Calculations on substitutional Sn on the Hf site (Sn$_{\mathrm{Hf}}$) in HfSiO$_4$ (I4$_1$/amd, tetragonal) (lowest-energy structure taken separately for each charge) with DFT (r2SCAN) (remark: not checked against measurements) yield a lowest principal value of the elastic dipole (positive if it expands the crystal) (charge 0) of -2.2 eV, a middle principal value of the elastic dipole (positive if it expands the crystal) (charge 0) of -2.2 eV and a highest principal value of the elastic dipole (positive if it expands the crystal) (charge 0) of 0.9 eV. With hybrid DFT (HSE06), we obtain for a H–vacancy defect pair (H$_{\mathrm{i}}$–V$_{\mathrm{O}}$) in wurtzite BeO (P6$_3$mc, hexagonal) (lowest-energy structure taken separately for each charge) (remark: not checked against measurements) a lowest principal value of the elastic dipole (positive if it expands the crystal) (charge -1, Fermi level at the valence band top) of 2.3 eV, a middle principal value of the elastic dipole (positive if it expands the crystal) (charge -1, Fermi level at the valence band top) of 4.7 eV and a highest principal value of the elastic dipole (positive if it expands the crystal) (charge -1, Fermi level at the valence band top) of 7.7 eV. With hybrid DFT (HSE06), we obtain for C on O's site in HfO2 (Pca21) (in its lowest form at each charge) (remark: not checked against measurements) a lowest principal value of the elastic dipole (positive if it expands the crystal) (charge -2, Fermi level at the valence band top) of 5.4 eV, a middle principal value of the elastic dipole (positive if it expands the crystal) (charge -2, Fermi level at the valence band top) of 14.4 eV and a highest principal value of the elastic dipole (positive if it expands the crystal) (charge -2, Fermi level at the valence band top) of 15.4 eV. Calculations on the Ir interstitial (Ir$_{\mathrm{i}}$) in 4H-SiC (P6$_3$mc, hexagonal) (lowest-energy structure taken separately for each charge) with hybrid DFT (HSE06) (remark: not checked against measurements) yield a lowest principal value of the elastic dipole (positive if it expands the crystal) (charge -1, Fermi level at the valence band top) of 20.3 eV, a middle principal value of the elastic dipole (positive if it expands the crystal) (charge -1, Fermi level at the valence band top) of 25.7 eV and a highest principal value of the elastic dipole (positive if it expands the crystal) (charge -1, Fermi level at the valence band top) of 40.6 eV.